DFT results

According to r²SCAN-D4//ωB97X-D3(BJ), the gas-phase ion-pair formation e⁻ + InH2(SiMe3) → InH(SiMe3)⁺ + H⁻ + e⁻ (remark: not checked against measurements) has a thermochemical threshold energy at 0 K of 7.93 eV.